Computed values

Q: What does r²SCAN with HSE06 band edges give for O incorporated on the F sublattice (OF) in ZrF4 (P21/c) (reduced coordinates (0.01, 0.04, 0.71), position 4e)?
A: The number of unpaired spins in charge state +2 is 1, the number of unpaired spins in charge state +1 is 0.00, the number of unpaired spins in charge state 0 is 1 and the number of unpaired spins in charge state -1 is 0.00.

Q: What does r²SCAN with HSE06 band edges give for Cl incorporated on the O sublattice (ClO) in CaMg3(CO3)4 (R32) (reduced coordinates (0.86, 0, 0.5), position 9e)?
A: The number of unpaired spins in charge state +1 is 0.00, the number of unpaired spins in charge state 0 is 1 and the number of unpaired spins in charge state -1 is 0.00.

Q: What does r²SCAN+rVV10 with HSE06 band edges give for Co on W's site in WMoS4 (P-6m2)?
A: The number of unpaired spins in charge state 0 is 3, the number of unpaired spins in charge state -1 is 4 and the number of unpaired spins in charge state -2 is 5.

Q: What does r²SCAN with HSE06 band edges give for F on O's site in Y4Zr3O12 (P-1) (site 2i at 0.31 0.07 0.94)?
A: The number of unpaired spins in charge state +1 is 0.00, the number of unpaired spins in charge state 0 is 1 and the number of unpaired spins in charge state -1 is 0.00.